Computed values

| crystal | symmetry | system | method | remark | result |
|---|---|---|---|---|---|
| zinc metasilicate | R3m | In-for-Zn substitution, on 1 of 7 sublattice sites | HSE06 | doubtful: it includes the strain energy of another functional's geometry | substitution energy 1.9 eV |
| DyCuAs2 | P4/nmm | (100) surface, 3.9 Å film | BEEF-vdW | doubtful | DOS near EF (about ±0.2 eV) 1.344 states/eV per atom |
| (0001) hcp elemental tin surface | - | slab thickness = 10.6 Å | PBEsol | - | average nearest-neighbor distance 3.241 angstrom; height difference between the highest and lowest nuclei in the film 8.082 angstrom; smallest interatomic separation 3.241 angstrom |
| Sr5Sn2 | - | (001) film, approximately 8 Å thick | WC | - | DOS near EF (about ±0.2 eV) 0.698 states/eV per atom |
| MgMnBi2S4Cl2 | C2/m | - | HSE06 | not the ground state | largest on-site spin moment 4.549 μ_B |
| (10-10) MgPd3Cu2 surface | P-3m1 | slab thickness = 14.7 Å | r2SCAN+SOC | doubtful: it includes the strain energy of another functional's geometry | E_surf 1.7 J/m2 |
| (110) mercury(II) selenide surface | Pmn21 | slab thickness = 7.8 Å | LDA | doubtful: it includes the strain energy of another functional's geometry | E_surf 0.1 J/m2 |
| (100) YRh2B2C surface | I4/mmm | slab thickness = 5.6 Å | HSE06 | - | DOS near EF (about ±0.2 eV) 0.231 states/eV per atom |